Simulation summary

compound  space group  method  remark  formation energy [eV/atom]
WMo2Cr  P4mm, #99  PBEsol  -  0.1
SrLiAgO2  P-4m2, #115  HSE06  -  -1.6
UPTe  I4/mmm, #139  MS-B86bl  doubtful: it includes the strain energy of another functional's geometry  -0.6
Ga4AlBN4Sb2  Cm, #8  PBEsol  -  -0.1